formula & symmetry & case & theory & remark & result & experimental value \\
\hline
Ca$_2$BiNbO$_6$ & C2/m & -3% uniaxial strain along [010], other dimensions held & DD-r2SCANH & - & calculated band gap 3.31 eV & - \\
HfTiVSe6 & Cm & +3% uniaxial strain along [010] & vdW-DF-C09 & - & near-Fermi-level density of states (DOS, window half-width ≈ 0.2 eV) 0.601 states/eV per atom; spin polarization near E$_F$ 79.34 %; largest atomic spin magnetic moment 1.378 Bohr magnetons & - \\
ZrPt$_3$S$_8$ & P$\bar{3}$m1 & - & rev-vdW-DF2 & - & volume 19.2 A^3/atom & - \\
GaAl4AsSb4 & R3m & - & PET-OMAD-S (machine-learned potential) & - & lowest Γ-point phonon frequency excluding acoustic modes (imaginary reported as negative) 37.26 1/cm & - \\
Hf$_2$TiRu & P4/mmm & -1.5% biaxial strain in the (001) plane & TPSS & - & volume 17.8 A^3/atom & - \\
Fe4Ga & I4/m & - & optB88-vdW & - & total magnetic moment per atom 1.72 μ_B/atom & - \\
Cd$_4$Hg$_2$SeTe$_5$ & Cm & at 2 GPa & DFT-HSE06 & - & largest Cd–ligand distance in the first coordination shell 2.827 Å; volume strain ε$_V$ -4.299 % & - \\
GeSi$_5$ & P$\bar{3}$m1 & +1% uniaxial strain along [0001] & DFT-PBEsol & doubtful: the gap is so narrow that the bands may be inverted & conduction-band effective mass 0.26 mₑ & - \\
PbSnZn$_2$Te$_4$ & R3m & - & DFT-r2SCAN & - & volume 28.2 A^3/atom & - \\
Zn$_2$Hg$_2$S$_3$Te & Pmmm & - & DFT-r2SCAN & - & volume 20.9 A^3/atom & - \\
ZrSe2 & P63mc & - & HSEsol & - & calculated band gap 1.06 eV & ZrSe2 (phase not stated): band gap = 1.2 eV (single crystal, 298 K, indirect, E perpendicular to c, optical transmission) \\
Tl$_4$AsP$_3$S$_8$Se$_8$ & C2 & - & r2SCAN+rVV10 & - & calculated band gap 1.18 eV & - \\
SnS$_2$ (tin disulfide) & Fd$\bar{3}$m & at 2 GPa & DFT-PBEsol & - & volume 22.1 A^3/atom & - \\
LaW$_2$SiGeC & P4mm & on the lattice of LaCr2SiGeC & r2SCAN+SOC & - & calculated band gap 0.00 eV & - \\
Pt$_3$BiSb$_2$ & Cmcm & - & MACE-MPA-0 (machine-learned potential) & - & lowest Γ-point phonon frequency excluding acoustic modes (imaginary reported as negative) 45.97 1/cm & - \\
InGa$_3$SbAs$_3$ & P1 & - & DFT-r2SCAN & - & aggregate shear-wave velocity V$_S$ 2.641 km s⁻¹; Θ$_D$ (elastic) 296.0 K & - \\
Sn$_2$H$_2$Cl$_4$ & P2$_1$/c & at 1.5 GPa & r2SCAN+rVV10 & - & calculated band gap 3.55 eV & - \\
4H-Ge & P63/mmc & +1.5% shear strain between [11-20] and [1-100] & DFT-HSE06 & - & calculated direct band gap 0.467 eV; median of the optical transition energies 3.780 eV & - \\
BaCa3O4 & Pm-3m & - & DFT-PBEsol & - & volume 15.9 A^3/atom & - \\
CrFeSe$_2$F$_2$ & Pm & - & rev-vdW-DF2 & - & Cr-site bond length averaged over the 3 nearest neighbours 2.090 Å & - \\
MgCdY6Zn4 & P4/mmm & - & DFT-PBEsol & - & calculated density 5.569 g/cm³; average nearest-neighbor distance 3.070 Å; unit cell dimension a 3.545 Å; c-axis length 22.11 Å; Zn-site bond length averaged over the 8 nearest neighbours 3.043 Å & - \\
In6Rh2Pt & P-3m1 & - & SevenNet-0 (machine-learned potential) & without LO-TO splitting & highest phonon wavenumber at q = 0 (without LO–TO splitting) 138 1/cm & - \\
CsMg3CdAs3 & Pmm2 & - & DFT-r2SCAN & - & E$_f$ -0.72 eV/atom & - \\
AlAu$_3$O$_6$ & C2/m & -0.5% uniaxial strain along [010] & DFT-PBEsol & - & energy relative to the unstrained structure 0.256 meV atom⁻¹; tension-positive uniaxial stress -1.075 GPa & - \\
Ba$_2$SrGaO & P4/mmm & - & DFT-HSE06 & without LO-TO splitting & highest phonon wavenumber at q = 0 (without LO–TO splitting) 258 1/cm & - \\
NiMoCl$_6$ & R$\bar{3}$ & - & DFT-HSE06 & - & C$_{33}$ 82.12 GPa; C$_{44}$ 29.58 GPa; largest atomic spin magnetic moment 1.666 Bohr magnetons; isotropic Poisson ratio (VRH) 0.198; polycrystalline longitudinal sound velocity 4.338 km s⁻¹; aggregate shear-wave velocity V$_S$ 2.663 km s⁻¹ & - \\
CaLaAlSn & Amm2 & - & r2SCAN+SOC & - & E$_f$ -0.64 eV/atom & - \\
Ni2CuIn2 & P-3m1 & - & MACE-MPA-0 (machine-learned potential) & - & E$_f$ -0.07 eV/atom & - \\
Cd$_2$MnPN$_4$ & Fmm2 & - & DFT-PBEsol & - & volume 12.2 A^3/atom & - \\
HgAlInSe$_2$Te$_2$ & C2 & - & MACE-MPA-0+D3(BJ) (machine-learned potential) & - & volume 30.4 A^3/atom & - \\
NbHf$_2$Te$_3$SSe$_2$ & Cm & - & HSE06+D3(BJ) & - & near-Fermi-level density of states (DOS, window half-width ≈ 0.2 eV) 0.301 states/eV per atom & - \\
Mn6ZnSn & P-6m2 & - & PET-OMat-S (machine-learned potential) & not the ground state & VRH shear modulus G 44.10 GPa; aggregate Young's modulus Y (VRH) 114.9 GPa; C$_{11}$ 152.6 GPa; C$_{12}$ 97.69 GPa; C$_{13}$ 49.05 GPa; C$_{33}$ 177.7 GPa & - \\